When the bound I–vacancy pair, with the vacancy on the Si site, in TiSi2 (Fddd) (I next to 5 Ti and 9 Si) is calculated with r²SCAN, the vibrational energy ħω of I in the fixed host (lowest of three modes) is 21 meV, the vibrational energy ħω of I in the fixed host (middle of three modes) is 21 meV and the vibrational energy ħω of I in the fixed host (highest of three modes) is 24 meV.